DFT results

A15 V3Sn | MS1 | D(E) averaged from about 0.2 eV below to about 0.2 eV above E_F: 1.401 states/eV per atom
orthorhombic TiTaNi2Al4 (space group Pmm2, no. 25), -3% uniaxial strain along [001], other dimensions held | LDA | D(E) averaged from about 0.2 eV below to about 0.2 eV above E_F: 0.700 states/eV per atom
Zr4CdGa (space group I422), +1% uniaxial strain along [110] | LDA | D(E) averaged from about 0.2 eV below to about 0.2 eV above E_F: 1.083 states/eV per atom
tetragonal BaPt3P (space group P4mm, no. 99), on the lattice of SrPt3P | vdW-DF2 | D(E) averaged from about 0.2 eV below to about 0.2 eV above E_F: 0.605 states/eV per atom
tetragonal YCuMnGe2 (space group I-4m2, no. 119), -1.5% uniaxial strain along [110] | r2SCAN | D(E) averaged from about 0.2 eV below to about 0.2 eV above E_F: 0.391 states/eV per atom | spin polarization near the Fermi level: -37.37 % | largest on-site spin moment: 3.640 μ_B | total energy per atom referenced to zero strain: 1.719 meV per atom | uniaxial stress σ (positive in tension): -2.115 GPa
monoclinic In2SnBi2 (space group C2/m, no. 12) | r2SCAN+SOC (remark: doubtful) | D(E) averaged from about 0.2 eV below to about 0.2 eV above E_F: 0.459 states/eV per atom
monoclinic InAl2NAs2 (space group Cm, no. 8) | HSE06 | D(E) averaged from about 0.2 eV below to about 0.2 eV above E_F: 0.019 states/eV per atom
cubic YZrLi2 (space group Fm-3m, no. 225) | rev-vdW-DF2 | D(E) averaged from about 0.2 eV below to about 0.2 eV above E_F: 1.374 states/eV per atom | average v_F: 2.272 10⁵ m/s
trigonal Sc2Se (space group P-3m1, no. 164) | HSE06 | D(E) averaged from about 0.2 eV below to about 0.2 eV above E_F: 0.917 states/eV per atom | average v_F: 2.977 10⁵ m/s
3R-NbS2 | r2SCAN+D3(BJ)-ATM | D(E) averaged from about 0.2 eV below to about 0.2 eV above E_F: 0.925 states/eV per atom | average v_F: 2.164 10⁵ m/s
MgPt5As (space group P4/mmm) | MN15-L | D(E) averaged from about 0.2 eV below to about 0.2 eV above E_F: 0.380 states/eV per atom
tetragonal TaSi (space group I41md, no. 109), on the lattice of TaAs | TM | D(E) averaged from about 0.2 eV below to about 0.2 eV above E_F: 0.873 states/eV per atom | average v_F: 2.343 10⁵ m/s